First-principles data

Task: estimate the rev-vdW-DF2 result for CHCHC adsorbed on Rh(111) precovered with 4.0 N per nm² (1.01 nm² cell) (remark: this method missed its lab check on clean surfaces).
Answer: formation energy (against CH4(g) and H2(g)) 3.49 eV and change in adsorption energy from the clean surface (positive if weaker) 0.39 eV